DFT results

When the (112̄0) surface of Ga₂AlP₃ (space group P3m1) (3.9 Å thick film) is calculated with HSE06@PBE, the calculated smallest direct gap is 2.876 eV.